reduced-density amorphous InGaZnO4 (ρ = 5.24 g cm⁻³), O atom (bonded to 1 In, 1 Ga and 1 Zn; 3.49 Å from the defect) at an O vacancy holding one H (charge +1; as H on metal; the missing O was bonded to 1 In, 1 Ga and 1 Zn; nearest metals Ga at 1.5 Å, Zn at 2.4 Å, In at 3.3 Å, Zn at 3.4 Å and Zn at 3.4 Å) by r2SCAN (remark: such values missed their lab check; a learned potential made the glass) -> ¹⁷O QCC (C_Q) 5.06 MHz, quadrupolar asymmetry parameter ηQ 0.23
monoclinic HfO2(-111) fluorinated to 18.3 F atoms/nm², Cl atom (bonded to Hf; one of 3 alike) of intact adsorbed HfCl4, coverage 0.76 per nm² by r²SCAN on r²SCAN+rVV10 geometries (remark: the surface is metastable, as it has a lower form; partly dissociated, with a bond stretched by over 18%; a bond of the surface opens) -> ground-state Bader charge of Cl -0.56 e, QTAIM charge of Cl in the presence of the core hole, including the hole's charge 0.12 e, extra electrons in the adsorbate's Bader volumes with the core hole relative to the ground state (overestimate of charge transfer) 0.11, CLS_max − CLS_min for Cl 2p3/2 over like atoms (initial state) 0.20 eV
O-precovered Ru(0001) (0.25 ML, hcp sites, 2×2), N atom (bonded to 2 H and C, and to Ru of the surface; donating an H bond to O) of intact adsorbed BuNH2, coverage 0.99 per nm² by PBEsol ΔSCF on r²SCAN+rVV10 geometries (remark: not checked against measurements) -> core-level N 1s binding-energy shift (relative to N bonded to 2 H and C in gaseous BuNH2, after adding the adsorbate-free surface's work function) 0.12 eV
α-cristobalite SiO2 (101) with a trimethylsiloxy grafting density of 2.4 nm⁻² and a surface OH density of 2.4 nm⁻², C atom (in C3H6O; bonded to O and 2 C, and to C of the surface) of reacted acetone (turned into C4H9O (with CH3 from the slab, on Si)), coverage 0.61 per nm² by r²SCAN on r²SCAN+rVV10 geometries (remark: one of several forms of this termination; other products may be lower) -> ground-state Bader charge of C 0.54 e, QTAIM charge of C in the presence of the core hole, including the hole's charge -0.54 e, extra electrons in the adsorbate's Bader volumes with the core hole relative to the ground state (overestimate of charge transfer) 0.64
the aqueous cleavage of the Si-Ge bond of SiH2(GeH3)-GeH3 (a cluster model of SiGe) by F⁻ with NH4⁺, 3 further explicit waters, etchant at 1 mol/L, its parts already together, direct path with no adduct by PBE0-D3(BJ)/SMD//B3LYP-D4 (remark: this method missed its lab check; the change with temperature is unreliable; rough, as its top isn't a saddle; a lower path may exist; ωB97M-V's barriers for Ge and SiGe are far above those from measured etch rates) -> base-10 logarithm of the per-bond Eyring rate in s⁻¹ at 80 °C and a pre-associated etchant concentration of 1 mol L⁻¹ -4.0
bare Mo(110) slab, reaction [C4H10N]* + MoCl5 → Cl* + [C4H10N]MoCl4* at a full inhibitor layer of butylamine (bound by BuNH2 → C4H10N* + ½ H2; 5.9 per nm²), less one molecule per cell,, 1.54 nm² cell, gas at 10 Pa by transition-state theory on optB88-vdW//r²SCAN+rVV10 (remark: not checked against measurements; from a constrained structure, not a true saddle; the adsorbed precursor is ionized, so this holds only at about one per cell; the top may be a constrained point on the way into the layer; with estimated vibrations) -> Arrhenius activation energy of the surface reaction starting from the adsorbed state at 400 °C 0.64 eV, log10 of the rate constant from the adsorbed state in s⁻¹ at 400 °C 7.3
diamond cubic Si, aluminum in an interstitial position (Al_{i}), net spin 1 μB at charge +2 and 0 μB at charge +1 by HISS (remark: such values missed their lab check) -> PL band width W(0 K) for electron capture by the +2 state 0.05 eV, spectral width of the emission at T = 0 K (h⁺ capture, initial q = +1) 0.05 eV